Within r²SCAN, Si$_7$C in Pm (at a pressure of 2.5 GPa) is found to have a longest distance from C to its first shell of neighbours of 2.074 Å and a change in volume of -2.183 %.